Computed values

the intermediate in the aqueous cleavage of the Si-O bond of Si(CH3)(OH)2-OSi(OH)3 (a cluster model of a low-k organosilicate) by H2PO4⁻, 3 further explicit waters, etchant at 1 mol/L, associative path; at this point: adduct
functional: B3LYP-D4/C-PCM
r(Si–O_leaving): 1.685 angstrom

aluminum adatom on zirconium (0001)
functional: transition-state theory on RPBE with PBEsol's prefactor
remark: the same calculation in r2SCAN+rVV10 missed its lab check on barriers; the program warned about an electronic state; the slab's magnetism may be an artefact
single-path hopping rate in the most favorable direction at 25 °C: 2.1e+10 s⁻¹
single-path hopping rate in the most favorable direction at 100 °C: 6e+10 s⁻¹

HCl-exposed a-HfO₂ (initially 6.7 OH/nm²), HCl uptake 1.7 nm⁻², removal of one surface atom as H2O(g), A = 1.20 nm² per surface cell
functional: rev-vdW-DF2//r²SCAN+rVV10
remark: not checked against measurements; a rebuilt layer, which a real surface needn't reach; an upper bound; one patch of a glass that a learned potential made
energy of removal at the most favourable site found, using surface ligands where any are needed: 1.50 eV

gaseous ScF2, name: scandium difluoride
functional: binary-encounter-Bethe (BEB) theory on G0W0 levels//ωB97X-D3(BJ)
remark: not checked against measurements
total electron-impact ionization cross section at 8 eV: 0.153 Å²
total electron-impact ionization cross section at 10 eV: 0.462 Å²
total electron-impact ionization cross section at 12 eV: 0.722 Å²
total electron-impact ionization cross section at 15 eV: 1.13 Å²
total electron-impact ionization cross section at 20 eV: 2.36 Å²
total electron-impact ionization cross section at 30 eV: 4.01 Å²

amorphous Ga-Zn oxide (Ga:Zn = 1:5), O atom (neighbours Zn at 1.87 Å (which has 4 O), Zn at 1.91 Å (4 O), Zn at 2.01 Å (4 O), Zn at 2.02 Å (4 O)), defect-free, quenched sample 6, 1 eV broadening, energy scale calibrated to ZnO's measured peak
functional: r²SCAN with half a core hole
remark: such values missed their lab check; a learned potential made the glass
O K-edge absorption threshold (taken at a cross-section of 0.25 Mb): 532.00 eV
centroid energy of the O K-edge absorption spectrum between 528 and 548 eV: 539.06 eV
O K-edge NEXAFS peak position (1st of 3): 537.1 eV
energy position of oxygen K-edge XANES peak 2 of 3: 540.9 eV
O K-edge absorption peak energy (3rd of 3 peaks): 542.8 eV

amorphous In-Ga-Zn oxide (In:Ga:Zn = 1:4:1), O atom (bonded to 3 Ga; 3.54 Å from the defect) at an O vacancy (charge 0; the missing O was bonded to 3 Ga; nearest metals Ga at 1.2 Å, Ga at 1.7 Å, Ga at 3.0 Å, Zn at 3.1 Å and Ga at 3.5 Å)
functional: r2SCAN meta-GGA
remark: not checked against measurements; a learned potential made the glass; with the core hole its sign may differ
initial-state O 1s core-level binding energy shift relative to the O average in the defect-free film: 0.08 eV
initial-state O 1s core-level shift (CLS) from the same atom's binding energy in the pristine structure: -0.13 eV

zinc-blende BAs, boron-site antimony, ground-state configuration in each charge state
functional: r2SCAN meta-GGA
remark: not checked against measurements
triply degenerate eigenvalue of the elastic dipole tensor (q = +2, EF = Ev, > 0 for dilatation of the crystal): 22.9 eV

aqueous cleavage of the Si-O bond of SiF-O at a corner of the cube Si8O12, whose other corners bear H (a cluster model of SiO2) by HF2⁻, microsolvated by 3 extra waters, 1 mol/L etchant, associative route
functional: ωB97M-V/C-PCM//B3LYP-D4
remark: this method missed its lab check; in ωB97M-V/SMD it lies below a neighboring minimum, so is no barrier from that side
ΔG‡ for H transfer via TS3 measured from the separated reactants at 25 °C: 34.2 kJ/mol

CoCp(CO)2 adsorbed on a free monolayer of h-BN, undissociated, 0.74 molecules/nm²
functional: r²SCAN+rVV10
remark: not checked against measurements
adsorption energy, negative when adsorption is favourable: -0.52 eV

freestanding HfO₂ membrane with (001) faces and 6 cation layers, derived from the polar oIII polymorph (Pca2_1), polarization along the c axis, 1×2 cell, 2 added OH⁻ ions on the positive face and 2 added H⁺ ions on the negative face, 1 Ta_Hf with 1 N_O in the 52 Å² cell, dopants in the middle layers
functional: r²SCAN+rVV10
remark: not checked against measurements
mean doping-induced bond-vector change in cation layer 1 from the positive polar face: 0.00 angstrom
mean doping-induced bond-vector change in cation layer 2 from the positive polar face: 0.01 angstrom
mean doping-induced bond-vector change in cation layer 3 from the positive polar face: 0.03 angstrom
mean doping-induced bond-vector change in cation layer 4 from the positive polar face: 0.08 angstrom
mean doping-induced bond-vector change in cation layer 5 from the positive polar face: 0.05 angstrom
mean doping-induced bond-vector change in cation layer 6 from the positive polar face: 0.03 angstrom

amorphous phase of In-Ga-Zn-O with 10:1:1 cation stoichiometry, O atom (bonded to 3 In and 1 Zn; 3.50 Å from the defect) at interstitial H (charge -1; as H on metal; nearest metals In at 1.8 Å, In at 2.8 Å, Zn at 2.9 Å, Ga at 3.2 Å and In at 3.2 Å)
functional: HSE06 on r²SCAN geometries
remark: such values missed their lab check; a learned potential made the glass; usually not the lowest form at this charge; includes a lasting rearrangement of the glass
C_Q(¹⁷O): 2.63 MHz

magnesium-doped Hf₀.₅Zr₀.₅O₂ in the polar Pca2_1 phase, Mg on 3.12% of cation sites with compensating V_O on 1.56% of O sites, film orientation (001), biaxial strain +1%, one Zr₁₆Hf₁₅MgO₆₃ SQS, switching path: uniform, via Pbcm, oxygen through the cation planes
functional: DFT-LDA
remark: the same calculation in r2SCAN+rVV10 missed its lab check; real films switch at far lower fields
intrinsic coercive field for forward switching, from the steepest slope of the energy path: 16.0 MV/cm
theoretical intrinsic coercivity from the steepest slope of the polarization-reversal path, backward: 16.0 MV/cm

monoclinic ZrO₂ [P2₁/c], zirconium-site gallium, charge 0, spin 1/2, about C1 symmetry, nucleus: O with 1 Ga at 2.03 Å and 2 Zr at 2.03 to 2.05 Å, 2.71 Å from the atom with the most spin
functional: PBEsol on HSE06 geometries
remark: a lower, rearranged state exists
¹⁷O isotropic hyperfine coupling constant: -2.06 MHz
anisotropic ¹⁷O hyperfine coupling constant b (A∥ = a + 2b): -8.33 MHz
electric quadrupole interaction constant eQV_zz/h of O-17: -0.72 MHz
∫(ρ↑ − ρ↓) dV over the atom's Voronoi cell: 0.051 electrons

reaction chd* → cyclo[CH2CHCHCHCHCH]* + H* on Ru(0001) precovered with 1.9 (MeCp) per nm², 1.59 nm² cell, chd: 1,3-cyclohexadiene
functional: harmonic transition-state theory on rev-vdW-DF2
remark: this method missed its lab check on clean surfaces' barriers; any barrier to entering the layer is left out; may be too fast, as any rise to the separated fragments isn't counted
log10 of the reactive sticking coefficient at 300 °C, neglecting site blocking by the layer: 0.0

single S adatom on bare Ti-terminated TiN(111)
functional: transition-state theory on rev-vdW-DF2
remark: the same calculation in r2SCAN+rVV10 missed its lab check on barriers; the program warned about an electronic state
single-path hopping rate in the most favorable direction at 25 °C: 3.4e+09 s⁻¹
single-path hopping rate in the most favorable direction at 100 °C: 1.3e+10 s⁻¹
single-path hopping rate in the most favorable direction at 250 °C: 5.6e+10 s⁻¹

Ni(CH3NC(CH3)NCH2)(Me-amd) adsorbed on Al-terminated NiAl(100), Me-amd: N,N'-dimethylacetamidinate
functional: rev-vdW-DF2
remark: some starts fell apart, so it may be short-lived
nearest-neighbour Ni_ads–Al_surf distance: 2.34 angstrom
shortest Ni(adsorbate)–Ni(surface) bond length: 2.65 angstrom
nearest-neighbour C_ads–Al_surf distance: 2.04 angstrom
nearest-neighbour N_ads–Al_surf distance: 1.92 angstrom
maximum C–N bond distance in the adsorbate: 1.52 angstrom
max. C-C bond length (adsorbate): 1.53 angstrom

the aqueous cleavage of the Si-N bond of Si(NH2)2-NH in the ring Si(NH2)2NH(SiH2NH)3 (a cluster model of silicon nitride) by H3PO4, 3 further explicit waters, etchant at 1 mol/L, associative path
functional: LC-ωPBE-D3(BJ)/SMD//B3LYP-D4
remark: this method missed its lab check; the change with temperature is unreliable; ωB97M-V's Si-N barriers are far below those from measured etch rates
lg(k/s⁻¹) per bond from Eyring theory at 80 °C and c(etchant) = 1 mol/L: 8.1
lg(k/s⁻¹) per bond from Eyring theory at 160 °C and c(etchant) = 1 mol/L: 7.9

NaCl-type AlN with 8.33% Sr and 8.33% Hf substitution on the cation sublattice, stress-free, Al₄₀Sr₄Hf₄N₄₈ SQS supercell, one configuration
functional: r²SCAN+rVV10
remark: not checked against measurements
lattice constant a: 4.234 angstrom

reaction AlH2(N(CH3)2)* → AlH2* + N(CH3)2* on Al/Cu-terminated η2-CuAl(001) (axes b < c < a)
functional: harmonic transition-state theory on optB88-vdW//rev-vdW-DF2
remark: the same calculation in rev-vdW-DF2 missed its lab check on barriers
log10 of the forward rate constant in s⁻¹ at 200 °C: 2.1
log10 of the forward rate constant in s⁻¹ at 300 °C: 4.0
log10 of the forward rate constant in s⁻¹ at 400 °C: 5.4
log10 of the site-normalized backward rate constant in s⁻¹ at unit coverages, 300 °C: 7.5
log₁₀ of the surface reaction probability per collision from the gas phase at 300 °C: 0.0

AlH₂(acac)* → AlH₂* + acac* step on the Al-terminated (10-11) facet of Ni₂Al₃, acac: acetylacetonate
functional: optB88-vdW//rev-vdW-DF2
remark: this method puts whole depositions too far uphill; a bond is so stretched that an adsorbate may be little more than its pieces
ΔE of reaction with adsorbates at infinite separation: 0.37 eV

rutile TiO₂ [P4₂/mnm], titanium-site rhodium, charge 0, spin 1/2, about C2h symmetry, nucleus: O with 1 Rh at 1.95 Å and 2 Ti at 1.98 to 1.99 Å, 1.95 Å from the atom with the most spin, mean of 2 alike
functional: HSE06 hybrid DFT
net p-electron spin within the atom's projector augmented-wave sphere: 0.076 electrons

oxygen vacancy with incorporated nitrogen near the interface between amorphous HfO₂ and the amorphous SiO₂ beneath it, at a depth of 2.0 Å in amorphous HfO₂ from interface 1
functional: HISS
remark: one site in one model; a nearby site is lower; a lower state of another sort isn't counted; not checked against measurements
detachment energy of nitrogen as a free atom, with the charge state staying at +1: 3.90 eV

tetragonal TiSrO₃ [I4/mcm], titanium-site vacancy, spin-polarized, total moment 1 μB at charge state -1 and 0 μB at charge state -2, not the lowest-energy structure but a metastable one at charge state -1
functional: HSE06 hybrid DFT
remark: one charge is never the lowest (negative U); depends on the cell's size; may include a distortion of the host itself
mass-weighted lattice relaxation ΔQ between the -1 and -2 charge states: 3.33 amu^½ Å
max. atomic displacement, -1/-2: 0.28 angstrom

Si(001)-(2×1):H with non-rebonded SB steps, reaction SnH4(g) + H* → SnH3* + H2(g) (exchange with a surface group; the molecule's Sn atom gives one of its own H atoms to the leaving group, and takes the surface's) at a surface Si atom at a step's edge, lateral cell area of 4.73 nm²
functional: ωB97M-V//r²SCAN+rVV10
remark: not checked against measurements
adsorption energy before reaction, E(adsorbed) − E(separated): -0.31 eV
reaction energy ΔE, separated reactants → separated products: -0.32 eV
energy change from separated reactants to products still adsorbed on the surface: -0.40 eV
energy required to desorb the gaseous product: 0.08 eV

low quartz (SiO₂), silicon-site aluminum complexed with silicon-site arsenic, ground-state configuration in each charge state
functional: DD-r²SCAN
remark: the supercell may bias an open shell's anisotropy; not checked against measurements
dE_f/dε_∥ ((001) biaxial strain, tension positive, charge state +1, EF = E_VBM): -2 meV/%
strain derivative of the defect formation energy for uniaxial stress along [100] (tensile strain positive), charge state +1, EF at the VBM, minimum over defect orientations: -12 meV/%
max ∂E_form/∂ε for [100] uniaxial stress, tension positive, maximum taken over orientations, charge state q = +1, εF = VBM: 15 meV/%

the aqueous cleavage of the Ge-Si bond of GeH2(SiH3)-SiH3 (a cluster model of SiGe) by F⁻, no further explicit waters, etchant at 1 mol/L, direct path with no adduct
functional: ωB97M-V/C-PCM//B3LYP-D4
remark: this method missed its lab check; rough, as its top isn't a saddle; with so few waters the barrier may be far off; ωB97M-V's barriers for Ge and SiGe are far above those from measured etch rates
Δ‡G at 25 °C (greatest increase from the reactants or any preceding local minimum): 97.2 kJ/mol
lg(k/s⁻¹) per bond from Eyring theory at 25 °C and c(etchant) = 1 mol/L: -4.2

the reaction Rh(CH2CHCH2)3* → Rh(CH2CHCH2)2* + CH2CHCH2* on Rh(100)
functional: harmonic transition-state theory on r²SCAN+rVV10//rev-vdW-DF2
remark: the same calculation in rev-vdW-DF2 missed its lab check on barriers; the path may not begin at the reactant's pose; it probably has a faster way to split; the saddle is mainly another motion than the bond's breaking
log10 of the site-normalized backward rate constant in s⁻¹ at unit coverages, 300 °C: 4.9
log₁₀ of the surface reaction probability per collision from the gas phase at 300 °C: 0.0

Pt in place of one Ta atom 0.6 Å below the N-terminated ε-TaN(10-11) surface
functional: rev-vdW-DF2
remark: this method missed its lab check on pure metals
substitution energy of Pt for Ta relative to bulk Pt and bulk Ta: 1.89 eV

Cr at the Σ5 (001) twist grain boundary in bcc Mo, substituting for Mo 3.4 Å from the boundary plane, one solute atom per 0.99 nm²
functional: r2SCAN meta-GGA
remark: this method missed its lab check
energy of the segregated solute minus that of the solute on a substitutional site in bulk Mo: -0.16 eV

CdTe, tellurium-site chlorine complexed with a cadmium-site vacancy, ground-state configuration in each charge state
functional: DD-r²SCAN
remark: not checked against measurements
Ω_rel for q = +1 with EF at the valence-band maximum: -6.8 Å³
ΔV_rel (q = +1, EF = EC): 6.6 Å³
lowest (most negative or least positive) strain derivative of the formation energy among defect orientations, (001) biaxial tension, charge state +1, Fermi level at the valence band maximum: -14 meV/%
max. slope of formation energy vs. (001) biaxial tensile strain across orientational variants of the defect, q = +1, EF = VBM: 62 meV/%
strain derivative of the defect formation energy for uniaxial stress along [110] (tensile strain positive), charge state +1, EF at the VBM, minimum over defect orientations: -11 meV/%
max ∂E_form/∂ε for [110] uniaxial stress, tension positive, maximum taken over orientations, charge state q = +1, εF = VBM: 58 meV/%

4H-SiC:Be (P63mc, 1.56% of C sites, [Be] = 7.6×10²⁰ cm⁻³), neutral dopant in a periodic supercell, quasi-cubic site with 4 Si neighbors, undoped r2SCAN lattice parameters, 3m site symmetry, without SOC
functional: r2SCAN meta-GGA
remark: not checked against measurements; another form is close in energy, and other methods may prefer it; the valence band edge is ill-defined
calculated band center of the lowest spin-minority impurity band in the band gap, measured from the valence band maximum: 0.77 eV
calculated lowest minority-spin in-gap impurity band, lower edge relative to the valence band maximum: 0.66 eV
calculated upper edge of the lowest impurity band for minority spin in the forbidden gap relative to the valence-band top: 0.91 eV
filling of the lowest minority-spin dopant-induced band in the energy gap: 100 %
percentage of the lowest minority-spin impurity band in the gap residing on Be: 28 %
proportion of the lowest in-gap impurity band localised on the neighbours of Be (minority spin): 29 %

H-covered Ge(111), reaction Si2Cl6(g) + H* → SiCl3* + SiHCl3(g) (exchange with a surface group; the two bonds swap partners) at a surface Ge atom, 1.25 nm² cell
functional: HSE06-D3(BJ)//r²SCAN+rVV10
remark: not checked against measurements
activation barrier relative to the adsorbed state: 2.04 eV
transition-state energy relative to the separated reactants: 1.52 eV
Ea,rev (from adsorbed products): 2.77 eV
Ea,overall incl. desorption (largest energy increase from any state to a later one): 2.04 eV